* Sc4TaP3N2 [Imm2]: DFT-r2SCAN mean distance from P to its 6 nearest neighbours 2.561 Å